Cs2TlMnCl6 (Fm-3m) by DFT-PBEsol => D(E) averaged from about 0.2 eV below to about 0.2 eV above E_F 0.226 states/eV per atom, spin polarisation of the electronic states near the Fermi level 100 %, G_VRH 9.23 GPa, modulus of elasticity (Hill average) 24.58 GPa, elastic stiffness constant C11 43.67 GPa, elastic stiffness constant C12 14.53 GPa